Simulation summary

[r2SCAN linear response, Monte Carlo] CrVAs2 (Pmc2_1), transition: Néel: Néel point calculated by the linear-response method = 656 K